β1-Cu3Al, Mg replacing Cu (next to 4 Al and 4 Cu), site fraction 1/24; HSE; density of states within about 0.4 eV of the Fermi level 0.232 states/eV per atom
NbRuCo, (11-20) film, about 8 Å thick, with Ni for the outermost Co; GGA-PBEsol; work function 4.8 eV